Simulation summary

r²SCAN-D4//ωB97X-D3(BJ) run on gaseous [CuH]2, name: copper monohydride dimer (remark: not checked against measurements) finished: AIE (cation rearranges) = 7.82 eV, vertical EA = 1.55 eV, electron affinity (adiabatic) = 1.56 eV, vertical detachment energy of the anion = 1.68 eV
ωB97M-V//ωB97X-D3(BJ) run on gaseous Pt(CO)(PH3), name: carbonyl(phosphine)platinum (remark: not checked against measurements) finished: adiabatic ionisation energy = 7.72 eV
ωB97M-V//ωB97X-D3(BJ) run on gaseous Ta(CF3)F3, name: trifluoro(trifluoromethyl)tantalum (remark: not checked against measurements) finished: AIE (cation rearranges) = 6.69 eV
ωB97M-V//ωB97X-D3(BJ) run on gaseous H11Si6 (SMILES [SiH]1[SiH2][SiH2][SiH2][SiH2][SiH2]1) (remark: not checked against measurements) finished: adiabatic ionisation energy = 6.40 eV
ωB97M-V//ωB97X-D3(BJ) run on gaseous Ca, name: calcium atom (remark: not checked against measurements) finished: adiabatic ionisation energy = 6.14 eV
r²SCAN-D4//ωB97X-D3(BJ) run on gaseous BHI, name: hydridoiodoboron finished: adiabatic ionisation energy = 7.48 eV
CCSD(T)//ωB97X-D3(BJ) run on gaseous CrO, name: chromium monoxide (remark: spin-contaminated) finished: adiabatic ionisation energy = 8.12 eV
r²SCAN-D4//ωB97X-D3(BJ) run on gaseous In(MeCp), name: (methylcyclopentadienyl)indium (remark: not checked against measurements; a structure keeps a stray imaginary mode) finished: adiabatic ionisation energy = 7.46 eV
CCSD(T)//ωB97X-D3(BJ) run on gaseous CH3CHF, name: 1-fluoroethyl radical finished: adiabatic ionisation energy = 7.89 eV, electron affinity (adiabatic) = 0.09 eV
ωB97M-V//ωB97X-D3(BJ) run on gaseous CH3CH2CH2CH2CH2CH2CH2 (remark: not checked against measurements) finished: AIE (cation rearranges) = 6.73 eV
PBE0-D3(BJ)//ωB97X-D3(BJ) run on gaseous AlClBr, name: bromochloroaluminium finished: adiabatic ionisation energy = 7.79 eV
ωB97M-V//ωB97X-D3(BJ) run on gaseous Ru(allyl)Br, name: (allyl)bromoruthenium (remark: not checked against measurements; a ground state's spin is unsure) finished: adiabatic ionisation energy = 7.90 eV
ωB97M-V//ωB97X-D3(BJ) run on gaseous Ru(C2Me2)(CO)2, name: (2-butyne)dicarbonylruthenium (remark: not checked against measurements) finished: AIE (cation rearranges) = 6.93 eV
PBE0-D3(BJ)//ωB97X-D3(BJ) run on gaseous GeHBr3, name: tribromogermane (remark: not checked against measurements) finished: adiabatic ionisation energy = 10.04 eV, vertical EA = 0.61 eV, electron affinity (adiabatic) = 1.79 eV, vertical detachment energy of the anion = 3.16 eV
PBE0-D3(BJ)//ωB97X-D3(BJ) run on gaseous [CuF]2, name: copper monofluoride dimer (remark: not checked against measurements) finished: adiabatic ionisation energy = 8.34 eV, vertical EA = 2.03 eV, electron affinity (adiabatic) = 2.17 eV, vertical detachment energy of the anion = 2.40 eV
ωB97M-V//ωB97X-D3(BJ) run on gaseous BCl2(thf), name: dichloro(tetrahydrofuran)boron (remark: not checked against measurements) finished: adiabatic ionisation energy = 4.71 eV